DFT results

Calculations on Sn2C13Si [P3m1] with PET-OMat-S (machine-learned potential) (remark: without LO-TO splitting) yield a highest zone-center phonon frequency of 1227 cm⁻¹.